First-principles data

a-Al2O3 (7.2 OH/nm²), reaction C3H9OSi* + H2 → C3H10OSi + H* at a full inhibitor layer of (diethylamino)trimethylsilane (bound by SiMe3(NEt2) + H* → SiC3H9* + C4H11N; 2.7 per nm²), 1.11 nm² surface unit cell by HSE06-D3(BJ)//r²SCAN+rVV10 (remark: r2SCAN+rVV10 missed its lab check on layers' densities and losses; one patch of a glass that a learned potential made; the slab has a lower form) => activation barrier (from the adsorbed state) 1.59 eV, transition-state energy (relative to the separated reactants) 1.52 eV, reaction energy (from the separated reactants to the adsorbed products) 0.87 eV, reaction energy (from the separated reactants to the separated products) 2.22 eV, desorption energy of the gaseous product 1.35 eV
V_O in a-Ga-Zn-O (Ga:Zn = 1:5) by DD-PBE0 (remark: a learned potential made the glass; not checked against measurements; in r2SCAN it would probably ionise first at most sites; a larger cell would probably lower r2SCAN's barrier at most sites) => standard deviation over sites of the lowest single-hop barrier (charge 0, the vacancy moves) 0.62 eV
Ge-doped InGaZnO4 (R3m, 25% of Ga sites substituted, 3.1×10²¹ cm⁻³), crystalline, separate Ga and Zn layers, periodic dopants (q = 0), undoped r2SCAN cell, w/o SOC by LAK on r²SCAN geometries (remark: the same calculation in HSE06 missed its lab check) => optical effective mass of the electrons 0.644 m_e, unscreened plasma energy 2.56 eV
antipolar orthorhombic (Pbca) ZrO2 with Mn on 9.38% of the cation sites and compensating vacancies on 4.69% of the O sites, stress-free, one quasi-random Zr29Mn3O61 cell by HSE06 on r²SCAN+rVV10 geometries (remark: not checked against measurements; a more distorted form of the stress-free polar phase is lower) => energy relative to the polar Pca21 phase -12.9 meV per formula unit
hcp Ru (P6_3/mmc), substitutional silver impurity by RPBE (remark: the same calculation in PBEsol missed its lab check) => relaxation volume 3.4 Å³, slope of the formation energy with tensile biaxial strain in the (001) plane -70 meV/%, slope of the formation energy with tensile strain under uniaxial stress along [100] -26 meV/%
neutral Si atom interacting with a neutral Co atom in vacuum, lowest-energy electronic solution found, vs. two non-interacting atoms by scalar-relativistic PBE0 (remark: not checked against measurements) => interaction energy (0.5 Å apart) 749.8 eV, interaction energy (0.6 Å apart) 432.6 eV, interaction energy (0.7 Å apart) 258.6 eV, interaction energy (0.8 Å apart) 151.1 eV, interaction energy (0.9 Å apart) 88.48 eV, interaction energy (1 Å apart) 52.55 eV
OH-terminated α-quartz SiO2(0001) (geminal silanols, 9.7 OH/nm²), etch step (*O)2SiF2 + PF3(g) → (*O)SiF3 + *OPF2 (PF3 breaking the Si-O back bond), 1.44 nm² supercell by r²SCAN+rVV10 (remark: so low a frequency is only rough) => lower bound on the transition state's imaginary frequency 119 cm-1
monolayer H-terminated Si(110) (one H per top Si atom) after adsorbing 4.8 HF molecules per nm², removal of one surface atom as SiF4(g), surface unit cell of 1.25 nm² by rev-vdW-DF2//r²SCAN+rVV10 (remark: not checked against measurements; a rebuilt layer, which a real surface needn't reach; an upper bound) => removal energy (at the easiest site found, with any ligands taken from the surface) 2.24 eV
Cr adatom on Co(0001) by transition-state theory on r²SCAN+rVV10 with RPBE's prefactor (remark: this method missed its lab check on barriers; the saddle is unconfirmed; functionals disagree on its spin; only a scale, as the barrier is under 3 kT) => rate per path of hopping in the easiest direction (25 °C) 1.4e+11 s⁻¹, rate per path of hopping in the easiest direction (100 °C) 2.4e+11 s⁻¹, rate per path of hopping in the easiest direction (250 °C) 4.3e+11 s⁻¹, rate per path of hopping in the easiest direction (400 °C) 6e+11 s⁻¹
InGaZnO4 in the amorphous phase, O atom (bonded to 2 In, 1 Ga and 1 Zn; 3.20 Å from the defect) at an O vacancy holding one H (charge -1; as H on metal; the missing O was bonded to 2 In and 1 Zn; nearest metals In at 1.9 Å, Zn at 2.2 Å, In at 2.2 Å, Ga at 3.3 Å and Ga at 3.6 Å) by r2SCAN (remark: such values missed their lab check; a learned potential made the glass; it may ionize in a larger cell; metals trap two of the electrons, and in HSE06 such forms are almost never as stable as charge +1; includes a lasting rearrangement of the glass) => quadrupole coupling C_Q of ¹⁷O 2.97 MHz, field-gradient asymmetry η 0.69
MoOI(a) → MoO(a) + I(a) on the Mo(321) facet by r²SCAN+rVV10//rev-vdW-DF2 (remark: this method puts whole depositions too far uphill) => reaction energy (each species adsorbed separately) -0.05 eV
w-ZnO:Be with Be at 25% of cation sites, (0001) layer biaxially strained by +2%, one quasi-random Zn36Be12O48 structure, one polar domain by PBEsol (remark: the same calculation in r2SCAN+rVV10 missed its lab check) => piezoelectric constant d33,f of a clamped film (along its normal) 6.76 pm/V
gas-phase reaction TiCl3(OtBu) → TiCl2(OtBu) + Cl by a collision-limit estimate on ωB97M(2)//PBE0-D3(BJ) (remark: not checked against measurements) => log10 of an upper bound on the high-pressure rate constant in s⁻¹ (200 °C) -26.1, log10 of an upper bound on the high-pressure rate constant in s⁻¹ (300 °C) -18.5, log10 of an upper bound on the high-pressure rate constant in s⁻¹ (400 °C) -13.1
monoclinic HfO2, nitrogen interstitial paired with the nitrogen interstitial, ground-state configuration in each charge state by r2SCAN (remark: not checked against measurements) => relaxation volume (charge +2, Fermi level at the valence band top) 15.8 Å³, relaxation volume (charge +2, Fermi level at the conduction band bottom) 17.6 Å³, slope of the formation energy with tensile biaxial strain in the (001) plane (charge +2, Fermi level at the valence band top) -154 meV/%, slope of the formation energy with tensile strain under uniaxial stress along [100] (charge +2, Fermi level at the valence band top) -46 meV/%
F_O defect in a-In-Ga-O (In/Ga = 1/2), at an O site with original Ga–O bonds of 1.89 and 2.10 Å and In–O bonds of 2.21 and 2.24 Å by HSE06 (relaxed in HSE06) (remark: a learned potential made the glass; not checked against measurements; one site in one model; includes a lasting rearrangement of the glass) => transition level below conduction band (+1/-1) -0.68 eV
amorphous In-Ga-Zn oxide (In:Ga:Zn = 4:2:3), In atom (neighbours O at 2.12, 2.13, 2.15 and 2.22 Å; H at 1.87 Å; nearest metal In at 3.10 Å; 1.87 Å from the defect) at an O vacancy holding one H (charge +1; as H on metal; the missing O was bonded to 2 In and 1 Zn; nearest metals In at 2.0 Å, Zn at 2.1 Å, In at 2.1 Å, Ga at 3.5 Å and In at 3.5 Å) by r2SCAN (remark: not checked against measurements; a learned potential made the glass; without the cell's charged background, about 0.2 eV higher per unit of positive charge; with the core hole its sign may differ) => initial-state In 1s binding-energy shift (relative to its element's mean in the defect-free film) 0.85 eV, initial-state In 1s binding-energy shift (relative to the same atom without the defect) 0.57 eV
formation of [TiF(OH)(H2O)4]²⁺ from [TiO(H2O)5]²⁺ and HF in aqueous solution with release of H2O by ωB97M-V/SMD//B3LYP-D4 with no outer waters (remark: not checked against measurements, and ωB97M-V/SMD's mean absolute error on binding constants is 8.1 log units) => log10 of the equilibrium constant at 25 °C 3.7, standard Gibbs energy of reaction at 25 °C -21.1 kJ/mol
SiH2Cl adsorbed on the Ni(111) surface by r²SCAN+rVV10//rev-vdW-DF2 (remark: the same calculation in rev-vdW-DF2 missed its lab check) => formation energy (against SiH4(g), HCl(g) and H2(g)) -2.76 eV
ScSi(111) surface (Cmcm), outer planes as cut: Si/Sc/Sc/Si at depths of 0.0/0.1/0.7/0.9 Å, axes: 4.0 × 9.9 × 3.7 Å by optB88-vdW//rev-vdW-DF2 (remark: not checked against measurements) => surface energy 1.36 J/m²
an interstitial O2 molecule in amorphous In-Zn oxide (In:Zn = 1:3), at a site beside a void where it rests at charge 0 as a triplet O2 molecule, with O bonded to no metal, and O bonded to Zn at 2.30 Å by HSE06 (relaxed in HSE06) (remark: a learned potential made the glass; not checked against measurements, and a related check on crystals missed; one site in one model) => transition level below conduction band (0/-2) 0.48 eV, transition level below conduction band (0/-1) 0.60 eV, transition level below conduction band (-1/-2) 0.37 eV
the reaction SiH4* + F* → SiH3* + HF* on Si-terminated MnP-type RhSi(011) (axes b < a < c) by harmonic transition-state theory on rev-vdW-DF2 (remark: this method missed its lab check on barriers; only an estimate, as no saddle converged) => log10 of the forward rate constant in s⁻¹ (200 °C, per site at unit coverages) 2.9, log10 of the forward rate constant in s⁻¹ (300 °C, per site at unit coverages) 4.5, log10 of the forward rate constant in s⁻¹ (400 °C, per site at unit coverages) 5.6, log10 of the backward rate constant in s⁻¹ (300 °C, per site at unit coverages) 9.0
(10-10)-oriented β-Si3N4 whose initially bare surface has lost 2 N and gained 3 O at each of 4.5 sites per nm², surface unit cell of 1.32 nm² by HSE06//r²SCAN+rVV10 (remark: a rebuilt layer, which a real surface needn't reach; the slab may be too thin) => highest occupied level of the slab's upper half (relative to vacuum) -7.65 eV, lowest unoccupied level of the slab's upper half (relative to vacuum) -1.35 eV
Si0.5Ge0.5(100)-(2×1) slab with every dimer atom bonded to a single Cl, etch step Cl(g) → Cl (on its neighbour Si), with the surface's Ge-Si parted (the first reaction of Cl• near the Ge-Si dimer bond of (*Si)2(*SiCl)GeCl), initial first coordination shell of one Si: Cl at 2.04 Å and Ge at 2.38, 2.39, 2.46 Å, in-plane cell area 1.22 nm² by HSE06-D3(BJ)//r²SCAN+rVV10 (remark: not checked against measurements; a structure isn't fully relaxed; its electronic state is in doubt; one random arrangement of the alloy; without the halogen atom's spin-orbit coupling) => reaction energy (from the separated reactants to the product) -1.52 eV
PSG with a 1:8 P:Si atomic ratio (modeled as Si32P4O74), one Kr atom, at rest in the lowest-energy site of one cell, centered 3.02 Å from the nearest atom of the pristine glass, shortest contact Kr–O 3.21 Å by r²SCAN+rVV10 (remark: the glass is a bond-switching model) => Bader charge of Kr 0.02 e, largest displacement of an atom of the glass 0.35 Å, strain energy of the glass 0.02 eV
fluorinated β-Ga2O3(010), with 2.9 terminal F and 8.7 bridging F per nm², etch step HF(g) → F (on 1 Ga) + H (on 1 O) (HF splitting its H-F bond, starting over Ga and O), 1.37 nm² cell by r²SCAN+rVV10 (remark: not checked against measurements; the surface is metastable, as it has a lower form) => adsorption energy before reaction (negative if bound) -1.39 eV, reaction energy (from the separated reactants to the product) -0.60 eV, energy of the same dissociation (from the separated reactants to its lowest product found, which may be bonded otherwise than in the equation) -0.96 eV
Si2N2O (Cmc2_1), nitrogen monovacancy, total magnetization (μB): 0 for q = -1, 1 for q = -2 by HISS => mass-weighted displacement ΔQ between the charge states (-1/-2) 1.47 amu^½ Å, largest displacement of an atom between the charge states (-1/-2) 0.11 Å
cubic In2O3, oxygen monovacancy paired with a carbon-for-oxygen substitution, charge +1, spin 1/2, about C1 symmetry, nucleus: C with 4 In at 2.11 to 2.45 Å, part of the defect and with the most spin by HSE06 (remark: this charge is never the stable one) => isotropic ¹³C hyperfine coupling a 65.9 MHz, axial ¹³C hyperfine coupling b (A∥ = a + 2b) 59.7 MHz, net spin on the atom (in its Voronoi cell) 0.738 electrons, net s spin on the atom (in its PAW sphere) 0.022 electrons, net p spin on the atom (in its PAW sphere) 0.353 electrons
interstitial Y in a-SiN:H with 20 at.% H, most stable site in each amorphous cell, cell-averaged by PBEsol on r²SCAN geometries (remark: not checked against measurements; the glass is a bond-switching model; the guest binds to a flaw of the glass in some cells) => transition level above valence band (+1/0) 3.06 eV
gas-phase ligand exchange between TaCl5 and Si2H6 to form TaHCl4 and SiH3SiH2Cl by CCSD(T)//ωB97X-D3(BJ) (remark: not checked against measurements; its basis overbinds saddles with such heavy atoms, so the barrier is probably too low) => activation enthalpy at 298 K (from separated reactants, singlet path) 75.2 kJ/mol
an isolated pair of neutral H and Br atoms, lowest electronic state found, classical scattering by the repulsive part of the potential, by centre-of-mass energy by scalar-relativistic ωB97M-V (remark: not checked against measurements) => momentum-transfer cross section (at 100 eV) 0.922 Å², momentum-transfer cross section (at 300 eV) 0.405 Å², momentum-transfer cross section (at 1000 eV) 0.141 Å², momentum-transfer cross section (at 3000 eV) 0.0450 Å²
single adatom of Ru at a step of type A (square microfacet) on Pt(111) by RPBE (remark: the same calculation in r2SCAN+rVV10 missed its lab check on metal adatoms; the adatom is metastable, as it's lower once it enters or rearranges the surface) => adsorption energy at the step's foot, from the free atom (negative if bound) -4.897 eV
gas-phase reaction AlEt3 + NH3 → AlEt2(NH2) + C2H6 by transition-state theory on CCSD(T)//PBE0-D3(BJ) (remark: not checked against measurements; the barrier from the reactants' complex may be much higher) => log10 of the rate per molecule in s⁻¹ under 100 Pa of the co-reactant (200 °C) 0.5, log10 of the rate per molecule in s⁻¹ under 100 Pa of the co-reactant (300 °C) 0.9, log10 of the rate per molecule in s⁻¹ under 100 Pa of the co-reactant (400 °C) 1.2